Calculated properties

Compound & Case & Theory & Remark & Result \\
\hline
reaction HCOOH* + F* → HCOO* + HF* on the Ir(100) surface & - & harmonic transition-state theory on optB88-vdW//rev-vdW-DF2 & the same calculation in rev-vdW-DF2 missed its lab check on barriers; a lower minimum lies just before the saddle & log10 k$_{fwd}$ (s⁻¹ per site, unit coverages) at 200 °C 12.4; log10 k$_{fwd}$ (s⁻¹ per site, unit coverages) at 300 °C 12.1; log10 k$_{fwd}$ (s⁻¹ per site, unit coverages) at 400 °C 11.9 \\
surface reaction RuO$_4$_ads → RuO$_3$_ads + O_ads on Ru(10$\bar{1}$5) with 8.9 × 10¹⁴ cm⁻² of preadsorbed NH & 1.35 nm² surface supercell & harmonic transition-state theory on rev-vdW-DF2 & this method missed its lab check on clean surfaces' barriers; the layer rearranges into a higher form than its reference, and a lower one may exist; no saddle, as the path falls straight to the products; may be too fast, as any rise to the separated fragments isn't counted; further bonds break past the saddle & 200 °C forward rate constant, log10(k/s⁻¹) 9.9; 300 °C forward rate constant, log10(k/s⁻¹) 10.3; 400 °C forward rate constant, log10(k/s⁻¹) 10.6; log10(s$_r$) at 300 °C, with s$_r$ the reactive sticking coefficient without blocking by the layer 0.0 \\